DFT results

Ga2Al2SiGeO10 [P1] / DFT (r2SCAN) / energy of mixing from GaAlGeO5 and GaAlSiO5 in the Pc structure 1.742 meV/atom